Simulation summary

Calculations on C on Al's site next to a vacancy of Al in alpha-Al2O3 in R-3c (charge +2, spin 2, about C1 symmetry, nucleus: Al with 6 O at 1.83 to 2.01 Å, 1.86 Å from the atom with the most spin) with PBEsol on HSE06 geometries (remark: the ground state is unsure; the isotropic part lacks core polarization) yield an isotropic hyperfine parameter a for ²⁷Al of -5.49 MHz and a ²⁷Al anisotropic hyperfine constant b (A∥ = a + 2b) of 0.22 MHz.
With PBEsol on HSE06 geometries, we obtain for gallium at the aluminum position complexed with the nitrogen self-interstitial (Ga<sub>Al</sub>–N<sub>i</sub>) in wurtzite AlN in P6<sub>3</sub>mc (charge +2, spin 1/2, about C1 symmetry, nucleus: Al with 4 N at 1.83 to 2.00 Å, 2.48 Å from the atom with the most spin) (remark: the isotropic part lacks core polarization) an isotropic hyperfine parameter a for ²⁷Al of 30.9 MHz and a ²⁷Al anisotropic hyperfine constant b (A∥ = a + 2b) of 5.31 MHz.